First-principles data

DFT (LDA) run on 2H-SnS2, (0001) in-plane biaxial strain of +2%, no out-of-plane cell relaxation finished: theoretical E_gap = 0.90 eV; vs experiment: unstrained SnS2 (P-3m1): band gap = 2.31 eV
PBE0@PBE run on MgCdTe2 (P-4m2) finished: theoretical E_gap = 2.97 eV